Computed values

* [Hf(C₆H₄O₂)(H₂O)₆]²⁺ in aqueous solution, dodecahedral, singlet, ligand bound by 2 phenolic O; ligand, in any protonation state: catecholate: B3LYP-D4/C-PCM with no outer waters O-H bond distance (most positive H) 0.972 angstrom, vibrational zero-point energy 621.5 kJ mol⁻¹, number of atoms coordinated to Hf 8